Calculated properties

At the r²SCAN+rVV10 level, ZrSSe stacked AbC BaC on a SnSe<sub>2</sub> layer, its S side down and Se side up (S-Zr-Se) (atomic planes listed from the bottom, A/B/C for anions, layers strained to share one in-plane unit cell) (remark: not checked against measurements) shows a calculated energy gap of 1.04 eV.
According to r²SCAN+rVV10, the ligand transfer F* + AlCl(CH3)2 → Cl* + AlF(CH3)2, which hands Cl to a top Al atom (originally bonded to 5 F) on (11-20) surface of α-AlF<sub>3</sub> (surface unit cell of 1.39 nm²) (remark: this method missed its lab check on barriers; a higher saddle may lie on the way; a lower path may exist) has an E(TS) − E(adsorbed state) of 0.16 eV, a transition-state energy relative to the separated reactants of -1.84 eV and a reverse barrier from the adsorbed products of 0.23 eV.
According to r2SCAN, an O atom (neighbours Ga at 1.88 Å (which has 4 O), Zn at 2.11 Å (5 O), In at 2.19 Å (5 O), In at 2.19 Å (4 O); 4.16 Å from the defect) at an O vacancy holding one H (charge 0; as H on metal; the missing O was bonded to 2 In and 1 Zn; nearest metals In at 2.0 Å, Zn at 2.1 Å, In at 2.6 Å, Ga at 3.2 Å and Ga at 3.3 Å) in a-InGaZnO<sub>4</sub> obtained at a quenching rate of 270 K ps⁻¹ (remark: not checked against measurements; a learned potential made the glass; it may ionize in a larger cell; this form is never the stable one in HSE06) has a ¹⁷O isotropic hyperfine coupling constant of -87.0 MHz, an oxygen-17 principal hyperfine parameter A of smallest magnitude of -78.0 MHz, a ¹⁷O hyperfine tensor eigenvalue of second-largest magnitude of -79.0 MHz and a ¹⁷O hyperfine tensor eigenvalue of greatest magnitude of -105 MHz.
According to vdW-DF2, XeF<sub>2</sub> on clean Ta(110) (coverage 0.81 per nm², reacted: split into Xe (unbound) and 2 × F (on Ta), 2 Xe-F bonds opened) (remark: the same calculation in r2SCAN+rVV10 missed its lab check) has a reactive adsorption energy from the gas (negative if exothermic) of -8.00 eV.
According to rev-vdW-DF2//r²SCAN+rVV10, Si2H6 adsorbed on a free monolayer of WS2 (coverage 0.72 per nm², intact) (remark: not checked against measurements) has an adsorption energy, defined as E(adsorbate/surface) − E(surface) − E(free adsorbate) of -0.29 eV.
According to BEEF-vdW + harmonic transition-state theory on rescaled rev-vdW-DF2 geometries and vibrations, diffusion of subsurface N toward the Al/Ni-terminated NiAl(110) surface (5.7 N/nm² adlayer (4/cell), weakest-bound atom, 2.15–4.3 Å deep → subsurface ≤ 2.15 Å deep, most stable site of each range, rest on the surface) (remark: not checked against measurements) has a log10 of the rate coefficient in 1/s at 200 °C of 12.0, a log10 of the rate coefficient in 1/s at 300 °C of 12.2 and a log10 of the rate coefficient in 1/s at 400 °C of 12.3.
According to r2SCAN, an O atom (bonded to 2 Ga; 1.63 Å from the defect) at interstitial H (charge -1; as a hydroxyl; nearest metals Zn at 2.3 Å, Ga at 2.4 Å, Ga at 2.5 Å, Zn at 2.6 Å and Ga at 3.3 Å) in a-GaZnO (Ga:Zn = 2:1) (remark: such values missed their lab check; a learned potential made the glass; it may ionize in a larger cell; metals trap two of the electrons) has an oxygen-17 quadrupolar coupling C_Q of -4.23 MHz and an EFG asymmetry parameter η of 0.78.
According to HSE06, Ba substituting for Al in Al<sub>2</sub>SbAs (P-4m2) (atomically ordered alloy) (remark: spin-orbit coupling matters here, and is left out; a charge may not be stable; not checked against measurements) has a charge-state transition level (+1/0) referenced to the VBM of 0.10 eV and a charge-state transition level (+1/0) under the CBM of 1.24 eV.
At the r2SCAN level, an In atom (bonded to 5 O; 3.49 Å from the defect) at an O vacancy (charge 0; the missing O was bonded to 3 In; nearest metals In at 2.3 Å, In at 2.3 Å, In at 2.4 Å, In at 2.8 Å and In at 3.2 Å) in a-InZnO (In:Zn = 5:1) (remark: not checked against measurements; a learned potential made the glass; with the core hole its sign may differ) shows an initial-state ΔBE(In 1s) vs. the In mean in the defect-free film of 0.43 eV and an initial-state In 1s core-level binding energy shift relative to the same atom in the defect-free structure of -0.04 eV.
According to RPBE//rev-vdW-DF2, N(CH<sub>3</sub>)<sub>2</sub> ligand loss, Mo((CH<sub>3</sub>)<sub>3</sub>CN)2(N(CH<sub>3</sub>)<sub>2</sub>)2(ads) → Mo((CH<sub>3</sub>)<sub>3</sub>CN)2(N(CH<sub>3</sub>)<sub>2</sub>)(ads) + N(CH<sub>3</sub>)<sub>2</sub>(ads), on Mo(321) with 5.4 Si atoms/nm² preadsorbed (1.67 nm² surface supercell) (remark: the top lies below the separated reactants or products) has an apparent activation barrier, referenced to the gas-phase reactant of 1.13 eV and a coverage-induced shift of the transition-state energy from its clean-surface value, both relative to the gas phase of 1.31 eV.
At the DD-PBE0 on HSE06 geometries level, a missing As atom neighboring antisite Ga on the As sublattice in GaAs (charge 0, spin 1/2, about C1 symmetry, nucleus: As with 4 Ga at 2.40 to 2.51 Å, 3.8 Å from the atom with the most spin) (remark: the isotropic part lacks core polarization) shows a Fermi contact hyperfine constant of ⁷⁵As of 67.2 MHz and an axial component T of the As-75 hyperfine tensor (A∥ = a<sub>iso</sub> + 2T) of 18.8 MHz.
At the r²SCAN-D4//ωB97X-D3(BJ) level, the gas-phase dissociative ionization e⁻ + ZrCp(NMe2)2 → ZrCp(NMe2) + NMe2⁺ (rearranged) + 2 e⁻ (remark: not checked against measurements) shows a minimum energy thermochemically required for the reaction at 0 K of 9.60 eV.
According to HISS, a vacant Al site close to the coherent, pseudomorphic Al<sub>0.5</sub>Ga<sub>0.5</sub>N/GaN(0001) interface (in Al<sub>0.5</sub>Ga<sub>0.5</sub>N, 3.5 Å from interface 2 (GaN (000-1), N face, against Al<sub>0.5</sub>Ga<sub>0.5</sub>N), 4 N neighbours) (remark: one site in one model; the defect moves or rebonds away from this site; not converged with the cell's size; the same calculation in HSE06 missed its lab check) has a trap energy E<sub>T</sub> − E<sub>V</sub> for the +4/+3 transition, with respect to the GaN valence band of 0.31 eV and a trap energy E<sub>T</sub> − E<sub>V</sub> for the +3/0 transition, with respect to the GaN valence band of 0.94 eV.
At the r²SCAN on HSE06 geometries level, Mn on Ga's site in zinc-blende GaP (F-43m) (charge 0, spin 2, about C3v symmetry, nucleus: Ga with 4 P at 2.36 to 2.37 Å, 3.82 Å from the atom with the most spin, mean of 3 alike) shows a Voronoi atomic spin population ρ of 0.004 electrons.
At the PBEsol with a finer k-mesh on r²SCAN+rVV10 geometries level, a polar Pca2_1 Hf<sub>0.5</sub>Zr<sub>0.5</sub>O<sub>2</sub>(001) slab between the (111) faces of two palladium electrodes shorted together (8 cation layers thick, ordered alloy, fcc Pd strained to match the film, abrupt interfaces, single domain, polarization relative to cubic fluorite) (remark: the same calculation in r2SCAN+rVV10 missed its lab check; the electrode is strained by up to 5.4%; includes any change in the interface's bonding) shows an electron barrier with polarization pointing away from the electrode minus that with it pointing toward the electrode of -0.64 eV.
According to LDA, the 16-formula-unit anatase TiO<sub>2</sub> cell containing 1 Pb_Ti and 2 F_O (lowest in energy of the arrangements tried, cell shape and volume relaxed) (remark: the same calculation in r2SCAN+rVV10 missed its lab check; the rutile cell can't hold a distortion that may lower it; these methods wrongly put other TiO2 phases below rutile) has an E<sub>rel</sub> (rutile reference) of -92.3 meV per formula unit.
According to RPBE on r²SCAN geometries, B on Mo's site in amorphous Mo2C (mean over sites) (remark: not checked against measurements; a learned potential made the glass; sites were chosen for an easy hop of the host's atom) has a vacancy exchange barrier with a neighboring Mo vacancy of 1.14 eV.
According to HSE06, a missing O atom neighboring Sn substituting for In in bixbyite In<sub>2</sub>O<sub>3</sub> (In site surrounded by 6 O atoms averaging 2.19 Å away, m<sub>tot</sub>(q = +2) = 1 μB, m<sub>tot</sub>(q = +1) = 0 μB) (remark: one charge is never the lowest (negative U); the pair isn't bound at some charges; the host also self-traps holes; such values missed their lab check) has a luminescence band width at 0 K for capture of a hole by the defect with charge +1 of 0.42 eV.
According to LAK on r²SCAN geometries, an O atom (bonded to 2 In and 2 Ga; 2.31 Å from the defect) at interstitial H (charge +1; as a hydroxyl; nearest metals In at 2.5 Å, In at 2.5 Å, Ga at 2.5 Å, Ga at 2.5 Å and In at 2.9 Å) in amorphous In-Ga-Zn oxide (In:Ga:Zn = 2:1:1) (remark: such values missed their lab check; a learned potential made the glass) has an oxygen-17 quadrupolar coupling C_Q of -3.02 MHz.
At the RPBE level, Co (P63/mmc) (in shear on (0001) along [1-100], other stresses relaxed) (remark: not checked against measurements) shows an engineering shear strain γ<sub>m</sub> corresponding to the stress maximum of 8.8 %.
According to r²SCAN+rVV10, cation-anion co-doped Hf<sub>0.5</sub>Zr<sub>0.5</sub>O<sub>2</sub> (Gd on 12.5% of metal sites, F on 6.25% of anion sites) in the antipolar orthorhombic Pbca phase (fully relaxed Hf<sub>14</sub>Zr<sub>14</sub>Gd<sub>4</sub>O<sub>60</sub>F<sub>4</sub> supercell, one special quasi-random structure) (remark: not checked against measurements) has an energy relative to the polar orthorhombic Pca2_1 phase of -12.4 meV per formula unit.
According to r²SCAN+rVV10//rev-vdW-DF2, the reaction O2* → 2 O* on Rh(111) precovered with 2.5 Me-amd per nm² (1.57 nm² cell, Me-amd: N,N'-dimethylacetamidinate) (remark: the same calculation in rev-vdW-DF2 missed its lab check on clean surfaces' barriers; any barrier to entering the layer is left out; the slab's lower magnetic state isn't used) has an apparent activation barrier, referenced to the gas-phase reactant of -1.90 eV.
According to r²SCAN+rVV10, H substituting for Se in rhombohedral Bi<sub>2</sub>Se<sub>3</sub> (6c Wyckoff site, 3 Bi neighbors, mean distance 2.85 Å) has a Bader charge of the H atom in charge state +1 of -0.37 e.
According to ωB97M-V/SMD//B3LYP-D4, H<sub>3</sub>PO<sub>4</sub>-assisted hydrolysis of the Si–O bond in SiF<sub>3</sub>-OTi(OH)<sub>3</sub> (titanium silicate cluster model) in aqueous solution (3 additional explicit H₂O, etchant at 1 mol L⁻¹, associative reaction path) (remark: this method missed its lab check; the metal has fewer neighbors than in many solids, so may react far more easily than its film; the metal may hold too few waters; forms with a further bridge, which can be much lower, were left out) has a Gibbs energy of activation at 25 °C taken as the largest increase from the reactants or any preceding minimum on or off the reaction path of 53.9 kJ mol⁻¹ and a common logarithm of the transition-state theory (TST) rate per bond per second in 1 molar etchant at 25 °C of 3.4.